Task: estimate the r²SCAN result for As diffusion along the Rh(111)/Al-terminated α-Al2O3(0001) coincidence interface (3:1 supercell match, relative rotation 30°, with the strain (-2.2% and -2.2%) applied to Al2O3) (remark: this method missed its lab check; an idealized interface; the cell's two interfaces act on each other across the thin layer).
Answer: migration energy of the As–vacancy pair on Rh sites along [-101] 1.40 eV and migration energy of the As–vacancy pair on Rh sites along [1-21] 1.40 eV